First-principles data

According to r2SCAN meta-GGA, Cr on Al's site in α-Al2O3 (R-3c) (neutral, 3 unpaired electrons) has a d_Cr–O (3 nearest O) of 1.94 angstrom, a harmonic chromium–oxygen stretch constant for the 3 closest oxygen atoms of 9.0 eV/Å², a Cr–O distance (4th to 6th nearest O atoms) of 1.99 angstrom and a k_stretch(Cr–O) for the 4th–6th nearest O of 5.9 eV/Å².
According to DFT (PBEsol), Cr on In's site in bixbyite In2O3 (Ia-3) (C2-symmetric In site, charge +1, 2 unpaired electrons) has a d_Cr–O (2 nearest O) of 1.90 angstrom, a harmonic chromium–oxygen stretch constant for the 2 closest oxygen atoms of 3.9 eV/Å², an interatomic distance r(Cr–O) to the 3rd through 4th closest O atoms of 1.92 angstrom, a Cr–O stretching force constant for the 3rd to 4th nearest O atoms of 3.5 eV/Å², a Cr–O distance (5th to 6th nearest O atoms) of 2.10 angstrom and a k_stretch(Cr–O) for the 5th–6th nearest O of 0.6 eV/Å².